| compound | space group | case | theory | remark | result |
|---|---|---|---|---|---|
| ordered Sc₀.₅Al₀.₅N | P4/mmm, tetragonal | -2.4% biaxial strain in the (001) plane | PBEsol | - | energy relative to the unstrained structure 18.66 meV/atom; average in-plane normal stress (+ tensile, − compressive) -13.08 GPa |
| ReB2-type RuB₂ | - | +2% uniaxial strain along [0001] | r2SCAN-L | doubtful | energy relative to the unstrained structure 7.639 meV/atom |
| 4H-Ag | P63/mmc | +1.2% uniaxial strain along [11-20] | EAM (force field) | - | energy relative to the unstrained structure 0.723 meV/atom; σ_uniaxial (tensile > 0) 1.092 GPa |
| ordered Mg₀.₅Zn₀.₅O | P4/mmm, tetragonal | +1% uniaxial strain along [110] | LDA | - | energy relative to the unstrained structure 0.565 meV/atom; σ_uniaxial (tensile > 0) 2.127 GPa |
| MgCdTeS | Pm | +5.4% shear strain between [001] and [010] | PET-MAD-S 1.6 (machine-learned potential) | - | energy relative to the unstrained structure 2.734 meV/atom; shear stress 0.576 GPa |
| MgZn₃Se₂Te₂ | P3m1, trigonal | -2.4% biaxial strain in the (0001) plane | SevenNet-0 (machine-learned potential) | - | energy relative to the unstrained structure 8.211 meV/atom; average in-plane normal stress (+ tensile, − compressive) -2.004 GPa |
| Ti2Pt2GeSi | R3m | -0.75% uniaxial strain along [0001] | PBEsol | - | energy relative to the unstrained structure 0.729 meV/atom; σ_uniaxial (tensile > 0) -1.753 GPa |
| γ-Si3N4 | Fd-3m | +3.6% shear strain between [001] and [110] | GFN1-xTB (tight binding) | - | energy relative to the unstrained structure 7.502 meV/atom; shear stress 7.397 GPa |
| Zr2MoAu | Fm-3m | +1% biaxial strain in the (001) plane | EAM (force field) | - | energy relative to the unstrained structure 0.239 meV/atom; average in-plane normal stress (+ tensile, − compressive) 0.224 GPa |
| stannite Cu₂CdSiTe₄ | I4̄2m, tetragonal | +3% biaxial strain in the (110) plane, other dimensions held | PBEsol | - | energy relative to the unstrained structure 18.55 meV/atom; average in-plane normal stress (+ tensile, − compressive) 3.393 GPa |
| PbO2 | I4/m | -4.5% uniaxial strain along [110] | r2SCAN+rVV10 | - | energy relative to the unstrained structure 2.086 meV/atom; σ_uniaxial (tensile > 0) -1.249 GPa |
| Mg₂Hg₂Se₃Te | P3m1, trigonal | +2% biaxial strain in the (0001) plane, other dimensions held | LDA | - | energy relative to the unstrained structure 7.495 meV/atom; average in-plane normal stress (+ tensile, − compressive) 2.009 GPa |